Simulation summary

We ran vdW-DF-cx on NbTiSr2O6 (#123) and found that its density of states within about 0.2 eV of the Fermi level is 0.191 states/eV per atom. When PtSi (platinum silicide) (#221) is calculated with SCAN, the density of states within about 0.2 eV of the Fermi level is 0.295 states/eV per atom and the mean Fermi velocity is 10.55 10⁵ m/s. When C54-titanium disilicide (uniaxial [100] strain of +0.75%) is calculated with optB88-vdW, the density of states within about 0.2 eV of the Fermi level is 0.372 states/eV per atom, the energy relative to the unstrained cell is 0.544 meV/atom and the uniaxial stress, positive in tension is 1.745 GPa. When Mo3TaC4 (#65) is calculated with vdW-DF-cx, the density of states within about 0.2 eV of the Fermi level is 0.553 states/eV per atom. We ran revPBE on LiInPCl (P-6m2) and found that its density of states within about 0.2 eV of the Fermi level is 0.845 states/eV per atom and its mean Fermi velocity is 2.221 10⁵ m/s. When Al3Ni5 (#65) ((001) plane strained biaxially by -3%) is calculated with DFT (LDA) (remark: doubtful: the k-mesh, or the interpolation on it, may be too coarse), the density of states within about 0.2 eV of the Fermi level is 0.470 states/eV per atom. We ran DFT (LDA) on VWS2Se2 (#156) ((0001) plane strained biaxially by +1.2%) and found that its density of states within about 0.2 eV of the Fermi level is 0.482 states/eV per atom, its spin polarisation near the Fermi level is -20.56 % and its largest spin moment on one atom is 0.408 μB. When TaTiPb2O6 (#123) (at a pressure of 12 GPa) is calculated with DFT-PBEsol, the density of states within about 0.2 eV of the Fermi level is 0.259 states/eV per atom. We ran DFT (LDA) on MgCNi3 (Pm-3m) and found that its density of states within about 0.2 eV of the Fermi level is 0.848 states/eV per atom, its shear modulus (Hill average) is 68.47 GPa, its Young's modulus (Hill average) is 185.5 GPa, its elastic constant C11 is 386.0 GPa, its elastic constant C12 is 125.6 GPa and its elastic constant C44 is 43.19 GPa. When Pd2TaHfSi4 (#6) is calculated with DFT-r2SCAN, the density of states within about 0.2 eV of the Fermi level is 0.287 states/eV per atom. When WMo3N4 (P-3m1) (-1.5% uniaxial strain along [0001]) is calculated with DFT-PBE, the density of states within about 0.2 eV of the Fermi level is 0.372 states/eV per atom. We ran DFT-PBE on Sn2LaCsS6 (#123) and found that its density of states within about 0.2 eV of the Fermi level is 0.167 states/eV per atom. When CaIn (Pm-3m) is calculated with PBEsol+D3, the density of states within about 0.2 eV of the Fermi level is 0.491 states/eV per atom and the mean Fermi velocity is 8.843 10⁵ m/s. We ran DFT-PBE on Ir2CoSi6 (#164) (lattice parameters set to CoNi2Si6 values) and found that its density of states within about 0.2 eV of the Fermi level is 0.295 states/eV per atom. We ran DFT-PBEsol on Cu3Ni (#12) ((001) plane strained biaxially by +1.5%) and found that its density of states within about 0.2 eV of the Fermi level is 0.521 states/eV per atom, its energy relative to the unstrained cell is 2.877 meV/atom and its mean in-plane stress, positive in tension is 2.874 GPa. We ran DFT-PBE on Al (Im-3m) and found that its density of states within about 0.2 eV of the Fermi level is 0.420 states/eV per atom and its mean Fermi velocity is 16.44 10⁵ m/s. When Sn4S2SeTe (#6) (lattice parameters set to Ge4S2SeTe values) is calculated with rev-vdW-DF2, the density of states within about 0.2 eV of the Fermi level is 0.083 states/eV per atom. We ran rSCAN on Ag6GaSb (Pmm2) (-2.25% uniaxial strain along [100]) and found that its density of states within about 0.2 eV of the Fermi level is 0.280 states/eV per atom. When TiAl3 (titanium trialuminide) (#65) is calculated with DFT-r2SCAN, the density of states within about 0.2 eV of the Fermi level is 0.502 states/eV per atom and the mean Fermi velocity is 4.953 10⁵ m/s. When Pd2RuIrGe2 (P-6m2) (on the lattice of Pd2RuNiGe2) is calculated with DFT-PBEsol, the density of states within about 0.2 eV of the Fermi level is 0.692 states/eV per atom. We ran DFT-PBE on NiPt2IrSi2 (#166) and found that its density of states within about 0.2 eV of the Fermi level is 0.600 states/eV per atom. When Cd4CuAs3 (#187) is calculated with AM05, the density of states within about 0.2 eV of the Fermi level is 0.294 states/eV per atom. When cubic Laves phase Pd2Sr (#227) is calculated with DFT-r2SCAN, the density of states within about 0.2 eV of the Fermi level is 0.357 states/eV per atom. We ran DFT-PBE on V2F (Fmmm) and found that its density of states within about 0.2 eV of the Fermi level is 1.022 states/eV per atom and its mean Fermi velocity is 2.785 10⁵ m/s. When L12 Pd3Pt (Pm-3m) is calculated with DFT-PBE, the density of states within about 0.2 eV of the Fermi level is 1.994 states/eV per atom, the mean Fermi velocity is 2.635 10⁵ m/s, the shear modulus (Hill average) is 51.58 GPa, the Young's modulus (Hill average) is 141.8 GPa, the elastic constant C11 is 231.5 GPa and the elastic constant C12 is 168.1 GPa. When VSnSe2S2 (P3m1) (-3% uniaxial strain along [1-100]) is calculated with optB88-vdW, the density of states within about 0.2 eV of the Fermi level is 0.341 states/eV per atom, the spin polarisation near the Fermi level is 72.40 % and the largest spin moment on one atom is 1.176 μB. We ran PBE+D3(BJ) on Re2S3Se (#8) and found that its density of states within about 0.2 eV of the Fermi level is 0.277 states/eV per atom. We ran MS2 on a sheet of WMoTe4 and found that its density of states within about 0.2 eV of the Fermi level is 0.175 states/eV per atom. When AgO (silver(II) oxide) (#131) is calculated with DFT-r2SCAN, the density of states within about 0.2 eV of the Fermi level is 0.436 states/eV per atom, the mean Fermi velocity is 3.583 10⁵ m/s, the shear modulus (Hill average) is 8.28 GPa, the Young's modulus (Hill average) is 24.29 GPa, the elastic constant C11 is 141.1 GPa and the elastic constant C12 is 84.32 GPa. We ran rev-vdW-DF2 on rock-salt ScN (Fm-3m) and found that its density of states within about 0.2 eV of the Fermi level is 0.022 states/eV per atom. We ran DFT-PBEsol on MoWN2 (#164) and found that its density of states within about 0.2 eV of the Fermi level is 0.454 states/eV per atom and its mean Fermi velocity is 7.157 10⁵ m/s. When TaFeSe4 (#187) (lattice parameters set to FeTaS4 values) is calculated with rev-vdW-DF2, the density of states within about 0.2 eV of the Fermi level is 0.689 states/eV per atom, the spin polarisation near the Fermi level is -8.32 % and the largest spin moment on one atom is 1.572 μB.